monoclinic ZrO$_2$, magnesium dopant on a zirconium site paired with a missing oxygen atom, charge -1, spin 1/2, on the O site with 3 Zr at a mean 2.09 Å, about C1 symmetry, nucleus: Zr with 6 O at 2.05 to 2.26 Å, 3.43 Å from the atom with the most spin by r2SCAN on HSE06 geometries (remark: not checked against measurements) => C$_Q$(⁹¹Zr) -44.7 MHz